gaseous GeBr3⁻, singlet, anion of: tribromogermyl radical by ωB97X-D3(BJ) => central atom–ligand distance d(Ge–Br) 2.444 Å, minimum Br-Ge-Br angle 97 deg, largest bromine–germanium–bromine bond angle 98 deg
Ir(111), with a quarter layer of O in fcc hollows (2×2), C atom (in C5MoO5; bonded to O and Mo; C-O 1.14 Å, C-Mo 2.00 Å; one of 2 alike) of reacted Mo(CO)6 (split into C5MoO5 (on Ir and O) and CO (on Ir)), coverage 0.98 per nm² by RPBE ΔSCF on r2SCAN+rVV10 geometries (remark: not checked against measurements; other products may be lower) => C 1s core-level shift (work function of the adsorbate-free surface added) with respect to C bound to O and Mo in gaseous molybdenum hexacarbonyl -2.06 eV
rearranged form of bare β-Si3N4(0001), after replacing 2 N by 3 O at 2.7 places per nm², 1.50 nm² slab cell by HSE06//r2SCAN+rVV10 (remark: a rebuilt layer, which a real surface needn't reach) => highest occupied state of the slab's upper half relative to the vacuum level -7.09 eV, LUMO energy of the top half of the slab with respect to the vacuum level -2.42 eV
the gas-phase ligand exchange Nb((CH3)3CN)(N(CH3)2)3 + SiH2Cl2 → Nb((CH3)3CN)(N(CH3)2)2Cl + SiH2ClN(CH3)2 by ωB97X-D3(BJ) => ΔS‡ (298 K, 1 bar, singlet path, vs. separated reactants) -202.4 J/(mol K), ZPVE term in the enthalpy barrier for the singlet channel with respect to infinitely separated reactants 7.8 kJ/mol